Calculated properties

tetragonal La2SnO in P4/nmm
functional: OFR2
theoretical electronic band gap: 0.00 eV